Ca2MnMoO6 (No. 2) was studied in r2SCAN+U, where its computed smallest direct band-gap energy E_g,dir equals 0.66 eV.
Within r²SCAN, NaZn4SbAs2 (R-3m) is found to have a net spin moment of 0.0 μ_B/atom.
Within r2SCAN+U, BaSrMn2O6 (P63/mmc) is found to have a density ρ of 5.86 g/cm3 and an energy relative to the most stable decomposition products of 3 meV atom⁻¹.
Within r²SCAN, Cs5Ni4O9 (No. 44) is found to have a density ρ of 4.26 g/cm3, an energy relative to the most stable decomposition products of 52 meV atom⁻¹ and a cohesive energy E_c of 3.90 eV per atom.
Ho2MgO4 (No. 12) was studied in r²SCAN (remark: 4f moments left out), where its net spin moment equals 0.0 μ_B/atom.
RbMnFeS3 (No. 40) was studied in r²SCAN, where its ΔE_f equals -1.0 eV per atom.
RbCoF4 (P4/mbm) was studied in r2SCAN+U, where its density ρ equals 4.06 g/cm3.
Within r2SCAN+U, Cs2CrI4Br (No. 107) is found to have a density ρ of 4.02 g/cm3 and an energy relative to the most stable decomposition products of 56 meV atom⁻¹.
CaCuSb (No. 194) was studied in HSE06, where its computed E_gap equals 0.3 eV.
Within evGW0, SiPN3 (Cc) is found to have a computed E_gap of 6.7 eV.
cesium monoxide (No. 62) was studied in GGA-PBE, where its net spin moment equals 0.0 μ_B/atom.
Within HSE06, CsPaS3 (No. 62) is found to have a computed smallest direct band-gap energy E_g,dir of 2.82 eV and a computed E_gap with SO coupling of 2.61 eV.
Mo3Cl7 (No. 12) was studied in r2SCAN+U+rVV10, where its mean atomic volume equals 26 A^3/atom.
Within an optimally tuned hybrid (PBE-based), Cd2PtO4 (No. 55) is found to have a SR exact-exchange weight from optimal tuning of 19.0 % and a second central moment of the Wannier function used in the tuning procedure of 0.95 Å².
Within r²SCAN, ZrOsSb (No. 216) is found to have a net spin moment of 0.0 μ_B/atom.
Within r2SCAN+rVV10, MnTiO4 (No. 65) is found to have a largest local moment of 2.47 μB, a magnetisation μ_0M of 0.00 T and a FM stabilisation energy against the most favourable competing order of -11 meV per magnetic atom.